Relaxed structures from a DFT study of an ordered monolayer of the phosphonic acid C18H39O3P (R-PO(OH)2 → RPO3H* + ½ H2, R = octadecyl) on bare Ni(111)

They can include metastable forms, forms that only their symmetry keeps from distorting, and reference structures, such as a clean host or a free molecule. Many lattices were held, and may come from another functional. Learned potentials proposed many of the starting structures, and made any amorphous part.

A slab (18 C, 38 H, 16 Ni, 3 O and 1 P atoms, net moment 10.7 μB), relaxed in rev-vdW-DF2 with the first 8 atoms held:
76
Lattice="-2.4503 4.244 0 -4.9006 0 0 0 0 54" pbc="T T F"
Ni -4.901 1.415 1
Ni -2.45 1.415 1
Ni -6.126 3.537 1
Ni -3.675 3.537 1
Ni -3.675 0.707 3.001
Ni -1.225 0.707 3.001
Ni -4.901 2.829 3.001
Ni -2.45 2.829 3.001
Ni -2.463 0.004 5.039
Ni -0.004 0.001 4.993
Ni -3.667 2.11 5.016
Ni -1.231 2.127 5.045
Ni -3.69 3.525 6.944
Ni -4.901 1.423 6.983
Ni -2.428 1.406 7.136
Ni -6.142 3.562 7.065
O -6.668 3.936 8.924
O -2.183 1.413 9.164
H -4.266 4.064 9.621
P -2.425 2.815 9.735
O -3.997 3.108 9.821
H -5.661 2.735 11.412
C -1.851 2.883 11.445
H -4.327 0.804 11.477
H -2.293 2.029 11.989
C -7.113 4.212 12.119
H -0.863 0.056 12.185
H -2.954 0.05 13.447
C -4.058 0.106 13.516
H -4.161 2.267 13.586
H -6.814 3.488 14.14
C -4.457 1.404 14.214
H -5.562 1.452 14.287
H -2.747 1.511 15.536
C -3.851 1.557 15.609
H -3.961 3.717 15.68
H -4.148 0.694 16.236
C -4.255 2.853 16.308
H -5.359 2.898 16.382
H -2.542 2.964 17.626
C -3.646 3.008 17.701
H -1.308 0.923 17.774
H -3.939 2.144 18.329
C -1.6 0.059 18.402
H -2.704 0.102 18.478
H -4.785 0.168 19.719
C -0.989 0.213 19.795
H -6.001 2.372 19.866
H -3.733 3.593 20.422
C -1.391 1.508 20.495
H -2.496 1.551 20.574
H -4.573 1.619 21.808
C -5.678 1.664 21.886
H -5.789 3.823 21.957
H -1.068 0.801 22.516
C -6.078 2.96 22.587
H -2.281 3.004 22.67
H -4.355 3.066 23.894
H -3.109 1.031 24.05
C -5.459 3.115 23.976
H -5.751 2.253 24.607
C -3.402 0.168 24.679
H -4.506 0.217 24.762
H -1.678 0.268 25.984
C -2.782 0.317 26.068
H -2.878 2.476 26.157
H -5.524 3.695 26.693
C -3.176 1.609 26.778
H -4.28 1.661 26.855
H -1.462 1.698 28.092
C -2.564 1.751 28.173
H -2.66 3.925 28.286
H -2.863 0.885 28.79
C -2.965 3.045 28.874
H -4.058 3.1 29.005
H -2.505 3.13 29.872

A slab (18 C, 38 H, 16 Ni, 3 O and 1 P atoms, net moment 10.3 μB), relaxed in rev-vdW-DF2 with the first 8 atoms held:
76
Lattice="-4.9006 0 0 0 -4.244 0 0 0 54" pbc="T T F"
Ni -2.45 -2.829 1
Ni 0 -2.829 1
Ni -3.675 -0.707 1
Ni -1.225 -0.707 1
Ni -3.675 -3.537 3.001
Ni -1.225 -3.537 3.001
Ni -2.45 -1.415 3.001
Ni 0 -1.415 3.001
Ni -2.442 -4.242 5.03
Ni -3.676 -2.129 5
Ni -1.246 -2.117 5.045
Ni -0.012 -0.013 5.005
Ni -0.003 -2.835 6.949
Ni -3.675 -0.715 6.958
Ni -2.476 -2.829 7.083
Ni -1.195 -0.718 7.112
O -2.857 -3.055 8.98
O -1.026 -0.608 9.084
P -1.805 -3.749 9.856
H -0.735 -1.854 9.861
O -0.751 -2.721 10.425
H -3.095 -1.137 11.003
C -2.596 -0.202 11.319
H -3.397 -3.738 11.601
H -0.781 -1.072 12.125
C -1.612 -0.435 12.473
H -1.162 -3.715 12.763
H -2.764 -2.02 13.415
C -2.234 -1.091 13.706
H -3.002 -0.425 14.147
H -0.407 -2.087 14.265
C -1.151 -1.413 14.735
H -0.595 -0.484 14.973
H -2.215 -2.964 15.818
C -1.632 -2.047 16.038
H -4.671 -3.073 16.414
H -2.329 -1.36 16.557
C -0.457 -2.389 16.953
H -4.768 -1.469 17.138
H -1.428 -3.933 18.125
C -0.828 -3.017 18.293
H -3.847 -4.047 18.544
H -1.482 -2.326 18.861
C -4.493 -3.357 19.123
H -3.89 -2.438 19.267
H -0.492 -0.652 20.354
C -4.787 -3.978 20.486
H -2.893 -0.761 20.659
H -0.513 -3.285 21.082
C -3.515 -0.069 21.261
H -2.908 -3.394 21.379
H -4.372 -1.605 22.523
C -3.764 -0.687 22.635
H -1.867 -1.714 22.773
H -4.376 -4.237 23.245
C -2.476 -1.019 23.384
H -1.867 -0.1 23.489
H -3.321 -2.55 24.658
C -2.712 -1.631 24.762
H -0.815 -2.663 24.907
H -3.321 -0.934 25.372
C -1.423 -1.961 25.511
H -0.811 -1.043 25.611
H -2.281 -3.478 26.792
C -1.668 -2.562 26.894
H -4.683 -3.61 27.068
H -2.278 -1.858 27.493
C -0.389 -2.894 27.659
H -4.669 -1.982 27.753
H -1.278 -0.139 28.943
C -0.652 -3.478 29.046
H -3.661 -0.299 29.248
H -1.253 -2.759 29.633
C -4.277 -3.822 29.811
H -3.661 -2.924 29.979
H -4.5 -0.022 30.794

A slab (18 C, 38 H, 16 Ni, 3 O and 1 P atoms, net moment 10.7 μB), relaxed in rev-vdW-DF2 with the first 8 atoms held:
76
Lattice="-2.4503 4.244 0 -4.9006 0 0 0 0 54" pbc="T T F"
Ni -4.901 1.415 1
Ni -2.45 1.415 1
Ni -6.126 3.537 1
Ni -3.675 3.537 1
Ni -3.675 0.707 3.001
Ni -1.225 0.707 3.001
Ni -4.901 2.829 3.001
Ni -2.45 2.829 3.001
Ni -0.002 0.001 4.986
Ni -3.673 2.117 5.017
Ni -1.24 2.118 5.032
Ni -4.914 4.238 5.052
Ni -4.912 1.447 6.965
Ni -3.674 3.557 6.973
Ni -2.46 1.394 7.122
Ni -6.144 3.55 7.054
O -7.108 3.889 8.8
O -2.492 1.366 9.182
H -4.605 3.996 9.625
P -2.767 2.776 9.708
O -4.338 3.046 9.852
H -4.663 0.849 11.406
H -5.955 2.8 11.353
C -2.147 2.926 11.395
H -2.56 2.073 11.964
C -0.08 0.011 12.053
H -1.182 0.079 12.122
H -3.268 0.12 13.375
C -4.373 0.162 13.448
H -4.493 2.322 13.526
C -4.785 1.454 14.149
H -2.215 3.54 14.073
H -0.99 1.492 14.217
C -4.186 1.602 15.546
H -3.081 1.563 15.478
H -4.308 3.76 15.631
H -4.48 0.733 16.166
H -5.706 2.929 16.32
C -4.601 2.891 16.251
C -4.001 3.038 17.649
H -2.896 3.001 17.58
H -1.674 0.952 17.735
H -4.294 2.168 18.269
H -3.072 0.119 18.425
C -1.966 0.082 18.355
H -0.261 0.191 19.684
C -1.366 0.23 19.753
H -1.489 2.387 19.841
H -4.11 3.603 20.373
C -1.78 1.517 20.461
H -2.886 1.555 20.531
H -4.974 1.626 21.787
C -1.179 1.665 21.858
H -6.203 3.822 21.945
H -1.47 0.795 22.478
C -6.492 2.952 22.567
H -2.696 2.99 22.641
H -4.781 3.058 23.888
H -3.545 1.016 24.047
C -5.885 3.101 23.962
H -6.179 2.234 24.585
C -3.84 0.149 24.67
H -4.945 0.194 24.743
H -2.129 0.249 25.991
C -3.234 0.293 26.066
H -3.339 2.452 26.161
H -5.978 3.668 26.685
H -4.743 1.629 26.847
C -3.638 1.582 26.778
H -1.936 1.671 28.108
C -3.038 1.724 28.178
H -3.132 3.898 28.287
H -3.344 0.859 28.795
C -3.446 3.02 28.875
H -4.54 3.077 28.993
H -2.995 3.106 29.876

A slab (16 Ni atoms, net moment 9.9 μB), relaxed in rev-vdW-DF2 with the first 8 atoms held:
16
Lattice="-4.9006 0 0 0 -4.244 0 0 0 54" pbc="T T F"
Ni -2.45 -2.829 1
Ni 0 -2.829 1
Ni -3.675 -0.707 1
Ni -1.225 -0.707 1
Ni -3.675 -3.537 3.001
Ni -1.225 -3.537 3.001
Ni -2.45 -1.415 3.001
Ni 0 -1.415 3.001
Ni -2.451 -4.243 5.012
Ni 0 -4.243 5.012
Ni -3.676 -2.12 5.012
Ni -1.226 -2.121 5.012
Ni -2.452 -2.829 7.012
Ni -0.001 -2.829 7.013
Ni -3.677 -0.707 7.013
Ni -1.227 -0.706 7.01

A slab (18 C, 38 H, 20 Ni, 3 O and 1 P atoms, net moment 12.9 μB), relaxed in rev-vdW-DF2 with the first 10 atoms held:
80
Lattice="-6.1257 2.122 0 0 -4.244 0 0 0 54" pbc="T T F"
Ni -2.45 -2.829 1
Ni 0 -2.829 1
Ni -3.675 -0.707 1
Ni -1.225 -0.707 1
Ni -4.901 1.415 1
Ni -1.225 -3.537 3.001
Ni -4.901 -1.415 3.001
Ni -2.45 -1.415 3.001
Ni 0 -1.415 3.001
Ni -3.675 0.707 3.001
Ni -3.692 -2.121 5.038
Ni -1.226 -2.128 4.991
Ni -2.458 -0.003 5.009
Ni -6.117 2.111 5.021
Ni -4.886 0.006 5.056
Ni -2.439 -2.834 6.973
Ni -0.028 -2.838 6.972
Ni -1.228 -0.712 6.981
Ni -3.665 -0.707 7.078
Ni -4.941 1.4 7.142
O -3.192 -0.985 8.95
O -5.024 1.454 9.136
P -4.185 -1.711 9.874
H -5.246 0.179 9.99
O -5.175 -0.68 10.553
H -2.699 0.933 10.671
C -3.25 -2.504 11.186
H -1.644 -1.05 11.202
C -2.269 -1.595 11.934
H -3.96 1.254 11.879
H -0.822 -3.152 12.247
H -2.823 -0.836 12.514
C -1.358 -2.405 12.856
H -5.926 1.21 12.868
H -1.968 -2.97 13.586
C -0.335 -1.549 13.599
H -4.9 -0.913 13.681
H -0.853 -0.85 14.281
C -5.447 -0.255 14.384
H -3.927 1.279 14.491
H -5.981 -0.934 15.076
H -2.879 -0.896 15.229
C -4.451 0.586 15.177
C -3.425 -0.246 15.94
H -4.998 1.235 15.887
H -1.888 -2.973 16.047
H -3.951 -0.936 16.627
C -2.424 0.59 16.734
H -0.878 -0.919 16.81
H -2.97 -2.996 17.438
C -1.412 -0.249 17.51
H -5.98 -0.875 17.589
H -1.949 -0.92 18.209
C -0.398 -3.66 18.289
H -4.991 1.185 18.384
H -0.933 -2.983 18.983
C -5.521 1.866 19.076
H -3.956 -0.888 19.15
H -6.067 1.208 19.78
H -2.963 -3.061 19.949
C -4.503 -1.547 19.852
H -5.035 -0.866 20.543
C -3.505 -2.39 20.642
H -1.961 -0.879 20.753
H -4.055 1.187 21.332
C -2.499 -1.561 21.439
H -0.927 -3.041 21.504
H -3.044 -0.904 22.143
C -1.491 -2.406 22.214
H -6.105 1.253 22.391
H -2.032 -3.107 22.875
C -0.51 -1.583 23.048
H -5.076 -0.949 23.069
H -1.076 -0.964 23.771
C -5.616 -0.317 23.798
H -4.052 1.199 23.979
H -0.025 -3.141 24.462
C -4.607 0.489 24.616
H -3.872 -0.169 25.105
H -5.108 1.076 25.403

A slab (18 C, 38 H, 20 Ni, 3 O and 1 P atoms, net moment 12.9 μB), relaxed in rev-vdW-DF2 with the first 10 atoms held:
80
Lattice="-6.1257 2.122 0 0 -4.244 0 0 0 54" pbc="T T F"
Ni -2.45 -2.829 1
Ni 0 -2.829 1
Ni -3.675 -0.707 1
Ni -1.225 -0.707 1
Ni -4.901 1.415 1
Ni -1.225 -3.537 3.001
Ni -4.901 -1.415 3.001
Ni -2.45 -1.415 3.001
Ni 0 -1.415 3.001
Ni -3.675 0.707 3.001
Ni -3.686 -2.124 5.027
Ni -1.228 -2.125 4.996
Ni -4.886 -0.002 5.041
Ni -2.454 0.016 5.024
Ni -6.116 2.105 5.024
Ni -2.447 -2.821 7.029
Ni -0.027 -2.846 6.967
Ni -3.695 -0.713 7.033
Ni -1.22 -0.693 6.98
Ni -4.954 1.373 7.12
O -2.895 -1.446 8.728
O -4.819 1.166 9.156
P -3.846 -2.058 9.795
H -4.852 -0.105 9.936
O -4.676 -0.944 10.526
H -2.288 0.595 10.491
C -2.823 -2.85 11.037
H -1.198 -1.412 10.993
C -1.822 -1.932 11.744
H -3.486 0.896 11.764
H -0.391 -3.499 12.089
H -2.362 -1.153 12.311
C -0.918 -2.733 12.68
H -5.475 0.871 12.675
H -1.537 -3.276 13.419
C -6.014 0.246 13.412
H -4.46 -1.245 13.504
H -0.401 -1.166 14.087
C -5.006 -0.583 14.203
H -3.481 0.948 14.31
H -5.545 -1.257 14.896
H -2.439 -1.232 15.045
C -4.007 0.256 14.996
H -4.552 0.905 15.707
C -2.982 -0.581 15.757
H -1.438 -3.315 15.864
H -3.511 -1.27 16.444
H -0.436 -1.261 16.631
C -1.979 0.252 16.551
H -2.522 -3.331 17.252
C -0.97 -0.59 17.33
H -5.538 -1.215 17.414
H -1.511 -1.258 18.027
C -6.082 -1.88 18.112
H -4.543 0.848 18.202
H -0.492 -3.328 18.807
C -5.078 1.523 18.897
H -3.519 -1.225 18.98
H -5.622 0.858 19.595
C -4.064 -1.889 19.678
H -2.523 0.841 19.775
H -4.601 -1.213 20.371
C -3.063 -2.729 20.468
H -1.516 -1.222 20.569
H -3.612 0.848 21.161
H -0.485 -3.38 21.332
C -2.056 -1.898 21.259
C -1.048 -2.74 22.038
H -2.598 -1.235 21.96
H -5.664 0.922 22.207
H -1.59 -3.437 22.704
C -0.066 -1.914 22.868
H -4.627 -1.274 22.887
H -0.631 -1.294 23.591
C -5.169 -0.644 23.616
H -3.614 0.881 23.801
H -5.701 -1.348 24.28
C -4.164 0.165 24.435
H -3.423 -0.492 24.921
H -4.667 0.744 25.226

A slab (18 C, 38 H, 20 Ni, 3 O and 1 P atoms, net moment 12.9 μB), relaxed in rev-vdW-DF2 with the first 10 atoms held:
80
Lattice="-6.1257 2.122 0 0 -4.244 0 0 0 54" pbc="T T F"
Ni -2.45 -2.829 1
Ni 0 -2.829 1
Ni -3.675 -0.707 1
Ni -1.225 -0.707 1
Ni -4.901 1.415 1
Ni -1.225 -3.537 3.001
Ni -4.901 -1.415 3.001
Ni -2.45 -1.415 3.001
Ni 0 -1.415 3.001
Ni -3.675 0.707 3.001
Ni -3.663 -2.126 5.02
Ni -1.243 -2.116 5.05
Ni -4.899 -0.004 4.988
Ni -2.438 0.008 5.044
Ni -0.007 -0.007 5.004
Ni -6.094 -0.709 6.959
Ni -3.688 -0.706 6.981
Ni -4.893 1.414 6.974
Ni -2.474 -2.822 7.134
Ni -1.191 -0.709 7.084
O -0.93 -0.602 9.026
O -2.69 -2.998 9.086
H -0.489 -1.784 9.722
P -1.548 -3.68 9.847
O -0.368 -2.696 10.209
H -3.544 -1.56 10.858
H -4.236 0.023 11.183
C -3.473 -0.691 11.535
C -2.089 -0.047 11.453
H -1.305 -0.745 11.799
H -2.041 -3.419 12.13
H -5.261 1.643 12.579
H -5.908 -0.983 12.878
C -3.759 -1.098 12.983
C -5.139 -1.702 13.215
H -2.985 -1.814 13.326
H -3.643 -0.209 13.636
H -0.795 -1.421 14.334
H -1.406 0.211 14.637
C -5.376 -2.067 14.681
C -0.637 -0.519 14.959
H -4.607 1.45 15.009
H -5.224 -1.167 15.309
H -2.442 -2.315 16.086
C -0.864 -0.874 16.427
H -3.017 -0.672 16.392
H -0.108 -1.618 16.747
C -2.262 -1.419 16.711
H -0.687 0.024 17.052
H -4.087 1.053 17.842
C -2.489 -1.771 18.18
H -4.64 -1.542 18.159
H -1.742 -2.526 18.496
C -3.892 -2.299 18.47
H -2.298 -0.877 18.805
H -5.72 0.178 19.614
C -4.111 -2.655 19.939
H -0.136 -0.292 19.936
H -3.366 0.829 20.247
C -5.515 1.069 20.24
H -3.909 -1.764 20.565
H -1.208 -2.821 21.409
H -1.747 -1.167 21.729
C -5.721 0.715 21.711
C -0.996 -1.926 22.028
H -4.973 -0.045 22.012
H -5.511 1.607 22.333
H -2.804 0.561 23.231
C -1.184 -2.272 23.504
H -3.334 -2.028 23.557
H -0.433 -3.032 23.797
C -2.58 -2.788 23.845
H -0.963 -1.378 24.118
H -4.393 -0.302 25.069
C -2.749 -3.134 25.325
H -4.914 1.357 25.437
H -1.994 0.351 25.605
C -4.148 0.596 25.661
H -2.522 -2.24 25.935
H -4.24 0.331 26.726

A slab (18 C, 38 H, 24 Ni, 3 O and 1 P atoms, net moment 15 μB), relaxed in rev-vdW-DF2 with the first 12 atoms held:
84
Lattice="-7.3508 0 0 0 -4.244 0 0 0 54" pbc="T T F"
Ni -4.901 -2.829 1
Ni -2.45 -2.829 1
Ni 0 -2.829 1
Ni -6.126 -0.707 1
Ni -3.675 -0.707 1
Ni -1.225 -0.707 1
Ni -6.126 -3.537 3.001
Ni -3.675 -3.537 3.001
Ni -1.225 -3.537 3.001
Ni -4.901 -1.415 3.001
Ni -2.45 -1.415 3.001
Ni 0 -1.415 3.001
Ni -7.349 -4.238 4.998
Ni -2.461 -4.24 5.02
Ni -6.114 -2.123 5.018
Ni -3.691 -2.112 5.045
Ni -1.229 -2.115 4.999
Ni -4.884 -4.232 5.055
Ni -2.428 -2.815 6.982
Ni -0.023 -2.821 6.995
Ni -6.16 -0.698 6.974
Ni -1.208 -0.694 6.998
Ni -4.941 -2.82 7.118
Ni -3.649 -0.687 7.1
O -3.341 -0.865 9.015
O -5.08 -2.738 9.086
H -5.488 -3.939 9.843
P -4.406 -1.575 9.861
O -5.552 -0.601 10.34
H -2.256 -3.649 10.586
H -1.574 -2.028 10.763
C -2.241 -2.765 11.247
C -3.648 -2.171 11.382
H -4.348 -2.899 11.833
H -0.263 -0.377 11.975
H -6.948 -2.998 12.138
H -3.626 -1.3 12.062
C -0.29 -3.72 12.614
C -1.697 -3.132 12.63
H -2.386 -3.854 13.113
H -1.711 -2.232 13.276
H -5.765 -1.374 13.428
H -5.032 -4.017 13.568
C -7.146 -4.066 14.019
C -5.758 -0.458 14.048
H -0.518 -0.513 14.498
H -7.146 -3.152 14.646
H -3.883 -2.347 14.858
H -3.16 -0.739 14.989
C -3.88 -1.427 15.476
C -5.271 -0.796 15.456
H -5.993 -1.484 15.938
H -5.268 -4.122 16.077
H -1.977 -3.296 16.268
H -1.269 -1.683 16.411
C -1.982 -2.382 16.893
C -3.379 -1.763 16.88
H -4.092 -2.459 17.365
H -3.382 -0.846 17.501
H -0.067 -0.001 17.693
H -6.722 -2.627 17.842
C -0.082 -3.331 18.318
C -1.484 -2.722 18.297
H -2.194 -3.425 18.775
H -1.496 -1.808 18.922
H -5.502 -0.928 19.142
H -4.829 -3.545 19.301
C -6.946 -3.667 19.727
C -5.538 -0.014 19.767
H -0.303 -0.133 20.196
H -6.976 -2.752 20.351
H -3.579 -1.809 20.59
H -2.943 -0.171 20.779
C -3.639 -0.905 21.229
C -5.06 -0.345 21.181
H -5.757 -1.072 21.643
H -5.117 -3.677 21.808
H -1.644 -2.693 22.033
H -1.019 -1.05 22.3
C -3.165 -1.251 22.641
C -1.739 -1.799 22.672
H -3.859 -1.99 23.084
H -3.232 -0.35 23.278
H -1.43 -2.08 23.691

A slab (18 C, 38 H, 24 Ni, 3 O and 1 P atoms, net moment 15.7 μB), relaxed in rev-vdW-DF2 with the first 12 atoms held:
84
Lattice="-1.2251 6.366 0 -4.9006 0 0 0 0 54" pbc="T T F"
Ni -4.901 1.415 1
Ni -2.45 1.415 1
Ni -3.675 3.537 1
Ni -1.225 3.537 1
Ni -4.901 5.659 1
Ni -2.45 5.659 1
Ni -3.675 0.707 3.001
Ni -1.225 0.707 3.001
Ni -4.901 2.829 3.001
Ni -2.45 2.829 3.001
Ni -3.675 4.951 3.001
Ni -1.225 4.951 3.001
Ni -3.67 2.115 5.001
Ni -1.218 2.108 5.046
Ni -4.898 4.254 5.021
Ni -2.446 4.251 5.031
Ni -3.661 6.356 5.032
Ni -1.229 6.36 5.021
Ni -4.925 1.429 7.037
Ni -2.43 1.433 7.018
Ni -3.678 3.525 6.986
Ni -1.224 3.517 7.011
Ni -4.902 5.615 7.001
Ni -2.465 5.605 7.142
O -3.92 0.591 8.555
O -2.303 5.605 9.331
P -5.881 6.246 9.743
H -3.896 5.313 9.971
O -4.843 5.176 10.298
H -0.661 1.889 10.584
H -3.047 2.168 10.556
C -4.886 1.129 11.017
C -3.559 1.763 11.45
H -0.51 0.663 11.87
H -2.9 0.981 11.869
H -1.876 3.837 11.947
H -4.413 3.651 12.041
C -3.745 2.886 12.469
C -2.42 3.533 12.863
H -3.17 5.523 13.242
H -4.25 2.493 13.371
H -1.774 2.783 13.364
H -5.531 5.583 13.366
C -2.585 4.747 13.775
C -1.258 5.339 14.244
H -0.747 0.991 14.553
H -3.121 1.013 14.742
H -3.193 4.471 14.658
H -5.595 4.567 14.805
C -0.195 0.214 15.119
C -3.772 0.792 15.61
H -4.481 2.818 15.867
H -2.06 6.338 15.988
H -1.967 2.858 16.071
H -3.233 0.023 16.198
C -3.936 2.053 16.456
C -2.614 2.64 16.942
H -3.325 4.666 17.184
H -4.582 1.831 17.326
H -5.711 4.705 17.409
H -2.072 1.878 17.535
C -2.785 3.904 17.78
C -1.467 4.493 18.274
H -0.946 0.159 18.499
H -3.437 3.685 18.647
H -3.345 0.211 18.762
H -0.932 3.733 18.877
C -1.644 5.762 19.105
C -5.232 6.347 19.619
H -4.733 2 19.874
H -2.309 5.55 19.963
H -2.215 2.033 20.14
H -4.698 5.581 20.214
C -4.197 1.235 20.47
C -2.892 1.831 20.991
H -3.616 3.856 21.158
H -4.86 1 21.324
H -1.093 3.924 21.473
H -2.372 1.082 21.62
C -3.092 3.118 21.793
C -1.786 3.72 22.304
H -3.768 2.918 22.643
H -1.954 4.668 22.84
H -1.277 3.03 22.996

A slab (18 C, 38 H, 24 Ni, 3 O and 1 P atoms, net moment 15.7 μB), relaxed in rev-vdW-DF2 with the first 12 atoms held:
84
Lattice="-1.2251 6.366 0 -4.9006 0 0 0 0 54" pbc="T T F"
Ni -4.901 1.415 1
Ni -2.45 1.415 1
Ni -3.675 3.537 1
Ni -1.225 3.537 1
Ni -4.901 5.659 1
Ni -2.45 5.659 1
Ni -3.675 0.707 3.001
Ni -1.225 0.707 3.001
Ni -4.901 2.829 3.001
Ni -2.45 2.829 3.001
Ni -3.675 4.951 3.001
Ni -1.225 4.951 3.001
Ni -3.673 2.115 4.996
Ni -1.221 2.107 5.042
Ni -4.902 4.254 5.015
Ni -2.45 4.251 5.026
Ni -3.664 6.356 5.028
Ni -1.232 6.36 5.017
Ni -4.932 1.431 7.029
Ni -2.437 1.434 7.013
Ni -3.685 3.526 6.979
Ni -1.231 3.519 7.004
Ni -4.908 5.614 6.995
Ni -2.471 5.606 7.135
O -3.918 0.599 8.547
O -2.304 5.614 9.315
P -5.883 6.256 9.733
H -3.901 5.319 9.961
O -4.847 5.184 10.288
H -3.051 2.174 10.541
H -0.665 1.9 10.57
C -4.891 1.14 11.004
C -3.565 1.776 11.437
H -0.518 0.677 11.857
H -2.906 0.995 11.862
H -1.876 3.848 11.918
H -4.414 3.67 12.013
C -3.749 2.908 12.447
C -2.422 3.556 12.836
H -3.166 5.553 13.192
H -1.78 2.811 13.347
H -5.528 5.608 13.325
H -4.256 2.525 13.352
C -2.586 4.78 13.735
C -1.259 5.371 14.203
H -0.748 1.025 14.498
H -3.197 4.515 14.618
H -3.123 1.05 14.691
H -5.599 4.602 14.77
C -0.197 0.252 15.07
C -3.774 0.833 15.559
H -4.486 2.859 15.806
H -0.837 0.014 15.94
H -1.974 2.906 16.007
H -3.236 0.068 16.152
C -3.94 2.098 16.398
C -2.618 2.687 16.88
H -3.331 4.714 17.122
H -4.585 1.88 17.27
H -5.717 4.755 17.342
H -2.073 1.927 17.473
C -2.789 3.953 17.717
C -1.47 4.542 18.209
H -0.956 0.206 18.434
H -3.438 3.734 18.585
H -3.354 0.271 18.69
H -0.932 3.784 18.811
C -1.648 5.812 19.04
C -4.011 0.037 19.548
H -4.75 2.051 19.805
H -2.309 5.598 19.9
H -2.234 2.11 20.065
H -4.697 5.64 20.141
C -4.207 1.29 20.399
C -2.905 1.896 20.919
H -3.65 3.911 21.096
H -4.866 1.05 21.255
H -1.13 4.013 21.414
H -2.374 1.149 21.541
C -3.118 3.176 21.727
C -1.821 3.791 22.243
H -3.793 2.963 22.576
H -2.003 4.731 22.79
H -1.302 3.101 22.928

A slab (24 Ni atoms, net moment 14.5 μB), relaxed in rev-vdW-DF2 with the first 12 atoms held:
24
Lattice="-7.3508 0 0 0 -4.244 0 0 0 54" pbc="T T F"
Ni -4.901 -2.829 1
Ni -2.45 -2.829 1
Ni 0 -2.829 1
Ni -6.126 -0.707 1
Ni -3.675 -0.707 1
Ni -1.225 -0.707 1
Ni -6.126 -3.537 3.001
Ni -3.675 -3.537 3.001
Ni -1.225 -3.537 3.001
Ni -4.901 -1.415 3.001
Ni -2.45 -1.415 3.001
Ni 0 -1.415 3.001
Ni -4.901 -4.24 5.019
Ni -2.45 -4.24 5.019
Ni 0 -4.24 5.02
Ni -6.126 -2.118 5.019
Ni -3.675 -2.118 5.019
Ni -1.225 -2.118 5.02
Ni -4.901 -2.819 7.024
Ni -2.451 -2.818 7.024
Ni 0 -2.818 7.023
Ni -6.125 -0.696 7.024
Ni -3.676 -0.696 7.023
Ni -1.225 -0.696 7.023
